Calculated properties

With Boltzmann transport at a constant relaxation time (r²SCAN's bands fitted to HSE06's, with spin-orbit coupling), we obtain for ordered GeTe₀.₅Se₀.₅ (No. 160) (temperature: 900, bands: hse06, doping: 19) a Seebeck coefficient at 900 K and an electron concentration of 10¹⁹ cm⁻³ in the constant relaxation time approximation of -375 uV/K, an electron inertial (conductivity) effective mass at 900 K for n = 10¹⁹ cm⁻³ of 0.23 m_0, an electron Fermi-surface complexity factor (carrier density 10¹⁹ cm⁻³, T = 900 K) of 5.7, a power factor S²σ at optimal electron doping at 900 K for a relaxation time of 10 fs of 166.1 μW/(cm K²), a maximum n-type power factor along the best axis at 900 K (τ = 10 fs) of 177.1 μW/(cm K²) and an n-type power factor anisotropy at 900 K (best-axis peak over worst-axis value at the same doping) of 1.2.

Calculations on warwickite-type MgGaO(BO₃) (temperature: 900, bands: hse06, doping: 19) with Boltzmann transport at a constant relaxation time (r²SCAN's bands fitted to HSE06's, with spin-orbit coupling) yield a Seebeck coefficient at 900 K and an electron concentration of 10¹⁹ cm⁻³ in the constant relaxation time approximation of -331 uV/K, an electron inertial (conductivity) effective mass at 900 K for n = 10¹⁹ cm⁻³ of 0.45 m_0, an electron Fermi-surface complexity factor (carrier density 10¹⁹ cm⁻³, T = 900 K) of 0.9, a power factor S²σ at optimal electron doping at 900 K for a relaxation time of 10 fs of 13.8 μW/(cm K²), a maximum n-type power factor along the best axis at 900 K (τ = 10 fs) of 17.7 μW/(cm K²) and an n-type power factor anisotropy at 900 K (best-axis peak over worst-axis value at the same doping) of 1.5.